Crystal; Symmetry; Method; Remark; Result
Rb6Ti7Te14; P-3, No. 147; r²SCAN; the magnetic order is undecided; "largest local moment 0.90 Bohr magnetons; saturation magnetization 0.08 T; lowest energy among non-FM spin configurations, referenced to FM 0.0 meV per magnetic atom"
CuMnTeS; P3m1; r²SCAN; -; "largest local moment 4.09 Bohr magnetons; saturation magnetization 0.00 T; abs((N_↑ − N_↓)/(N_↑ + N_↓)) at E_F 0.00 %; lowest energy among non-FM spin configurations, referenced to FM -62 meV per magnetic atom"
La2HfO4; P3m1, No. 156; r²SCAN; the magnetic order is undecided; "largest local moment 0.22 Bohr magnetons; saturation magnetization 0.05 T; abs((N_↑ − N_↓)/(N_↑ + N_↓)) at E_F 98 %"
Ca2Os2O7; Imm2; r²SCAN; -; "largest local moment 1.22 Bohr magnetons; saturation magnetization 0.00 T"
CoPd5Bi4Se4; C2, No. 5; r²SCAN; the magnetic order is undecided; "largest local moment 1.24 Bohr magnetons; saturation magnetization 0.00 T; abs((N_↑ − N_↓)/(N_↑ + N_↓)) at E_F 0.00 %; lowest energy among non-FM spin configurations, referenced to FM -3 meV per magnetic atom"
Nb2MnB4; Immm, No. 71; r²SCAN; the magnetic order is undecided; "largest local moment 3.14 Bohr magnetons; saturation magnetization 0.00 T; abs((N_↑ − N_↓)/(N_↑ + N_↓)) at E_F 0.00 %; lowest energy among non-FM spin configurations, referenced to FM 0.0 meV per magnetic atom"
K4FeTe3; P21/m, No. 11; r2SCAN+rVV10; -; "largest local moment 3.31 Bohr magnetons; saturation magnetization 0.00 T; lowest energy among non-FM spin configurations, referenced to FM -6 meV per magnetic atom"
Au2VSb; I4/mmm, No. 139; r2SCAN+rVV10; -; "largest local moment 2.57 Bohr magnetons; saturation magnetization 0.00 T; abs((N_↑ − N_↓)/(N_↑ + N_↓)) at E_F 0.00 %; lowest energy among non-FM spin configurations, referenced to FM -67 meV per magnetic atom"